bare Si0.5Ge0.5(100), with buckled dimers (p(2×2)), etch step (*Ge)2(*SiBr)GeBr → (*Ge)2GeBr2 + *Si (Br moving from its neighbour; once the site has reacted with 1 Br2), 1.22 nm^2 surface supercell; RPBE//r2SCAN+rVV10 (remark: r2SCAN+rVV10 missed its lab check on barriers; a higher saddle may lie on the way; one random arrangement of the alloy; other bonds change too; the product isn't quite the equation's; the saddle covers only a later part of the step; the saddle covers only part of the step); reverse barrier 0.19 eV